{"compound": "In₂O₃ (amorphous)", "system": "reaction In-O + H2S → In-SH + H-O of one molecule with one In-O bond, a 2.32-Å bond chosen so that the product is low in energy, with 5 O on the attacked In and 4 In on the leaving O at 90°, 105° and 135° to the bond", "method": "r2SCAN+rVV10", "remark": "a learned potential made the glass; the molecule falls apart with no barrier", "calculated gap of the cell at Γ (in the product) [eV]": 0.93}